According to DFT-r2SCAN, GaAl5P5As (P3m1) (-3.6% biaxial strain in the (0001) plane, other dimensions held) has a mean electron mass of 0.32 m_e.

At the SevenNet-l3i5 (machine-learned potential) level, orthorhombic Ta₆MoW₄Rh (Imm2, No. 44) shows a bulk modulus of 242 GPa.

At the DFT-PBEsol level, In6GaBi (P4/mmm) (-1.5% biaxial strain in the (100) plane) shows a volume of 25.3 Å³/atom.

At the WC level, tetragonal MnNi₆Ga (P4/mmm, No. 123) (-0.8% [001] uniaxial strain) shows a calculated band gap of 0.00 eV.

At the PET-OMAD-S (machine-learned potential) level, rhombohedral AlGa₄NP₄ (R3m, No. 160) shows a volume of 18.1 Å³/atom.

At the r2SCAN+D3(BJ)-ATM level, cubic Na₃AsS₄ (I4̄3m, No. 217) shows a volume of 21.3 Å³/atom.

According to DFT-r2SCAN, FeSi-type RhSn has a lattice constant a of 5.160 Å, a density of 10.71 g/cm³, a mean distance to the nearest neighbour of 2.699 Å, a shortest distance from Sn to its first shell of neighbours of 2.699 Å and a longest distance from Sn to its first shell of neighbours of 3.201 Å. As measured, it has a = 5.133 Å (FeSi type (B20)).

According to DFT-r2SCAN, AgTiSnS4 (Imma) (+2% uniaxial strain along [001], other dimensions held) has a mean distance to the nearest neighbour of 2.500 Å, a shortest distance from Ag to its first shell of neighbours of 2.517 Å and a longest distance from Ag to its first shell of neighbours of 2.545 Å.

According to SevenNet-l3i5 (machine-learned potential), cubic CoCu (Pm3̄m, No. 221) has an elastic constant C11 of 91.13 GPa, an elastic constant C12 of 164.7 GPa and an elastic constant C44 of 101.4 GPa.

According to DFT-r2SCAN, RuIn3 (P42/mnm) has a hole mass (harmonic mean over directions) of 0.311 m_e.

According to DFT-PBEsol, beta-quartz SiO₂ has an energy relative to the P1 structure of -28.72 meV/atom.

According to evGW@r2SCAN, 2H-SrNiO₃ (under 9 GPa) has a calculated band gap of 3.94 eV.

At the DFT-PBEsol level, tetragonal TiW₃Co₈ (P4̄m2, No. 115) shows a density of states within about 0.4 eV of the Fermi level of 1.537 states/eV per atom, a spin polarisation near the Fermi level of -9.13 % and a largest spin moment on one atom of 0.348 μB.

At the N12 level, trigonal BaMgAg₂As₂O₈ (P3̄, No. 147) shows a bulk modulus of 90 GPa.

According to DFT (LDA), rhombohedral Fe₃Ge₂ (R3̄m, No. 166) (all spins aligned parallel) has a net moment of 0.92 μB/atom. In the lab, Fe1.5Ge (alloy, Ni2In type, P63/mmc) shows a saturation moment per atom of 0.84 μB.

At the rVV10 level, orthorhombic C₂Cl₄N₃P (Cmcm, No. 63) (biaxial ε∥ = -1.5%, (010) plane) shows a volume of 18.6 Å³/atom.

According to PBEsol+DMFT, tetragonal Fe₅Co₂Pt₂Ni (P4mm, No. 99) (biaxial ε∥ = -2.4%, (100) plane) has a largest lasting moment of a d shell in the paramagnet of 2.504 μB and a largest instantaneous moment of a d shell of 2.761 μB.

According to DFT-r2SCAN, trigonal ordered Si₀.₅Sn₀.₅ (P3m1, No. 156) (biaxial ε∥ = -2.25%, (0001) plane) has a strain normal to the (0001) plane of 0.929 %.

At the MACE-MPA-0 (machine-learned potential) level, rhombohedral V₄Cr (R3̄m, No. 166) (-3% [0001] uniaxial strain) shows a volume of 12.8 Å³/atom.

At the DFT-r2SCAN level, MgMnCu4Al2 (P4/mmm) (remark: not the ground state) shows a density of 6.021 g/cm³, a mean distance to the nearest neighbour of 2.575 Å, a lattice constant a of 4.260 Å, a lattice constant c of 5.888 Å and a mean distance from the Al site to its first shell of neighbours of 2.698 Å.

According to optB88-vdW, monoclinic ordered Ta₀.₂₅Nb₀.₇₅As₀.₂₅P₀.₇₅ (Cm, No. 8) (under 20 GPa) has a density of states within about 0.2 eV of the Fermi level of 0.127 states/eV per atom.

According to DFT-HSE06, monoclinic ordered ZnSe₀.₂Te₀.₈ (Cm, No. 8) (+3% [001] uniaxial strain) has a calculated band gap of 1.93 eV.

According to PET-OMat-S (machine-learned potential), tetragonal MoBO₄ (I4̄, No. 82) (remark: doubtful: it relaxed to a cell whose proportions differ from the given one's by over 8%) has a lowest optical phonon at the zone centre (negative if imaginary) of 129.0 cm⁻¹.

According to SevenNet-l3i5 (machine-learned potential), trigonal Mg₅HgSe₃Te₃ (P3m1, No. 156) has an elastic constant C44 of 12.29 GPa, a Poisson's ratio (Hill average) of 0.334, a longitudinal speed of sound in a polycrystal of 3.620 km/s, a transverse speed of sound in a polycrystal of 1.810 km/s and an elastic Debye temperature of 191.9 K.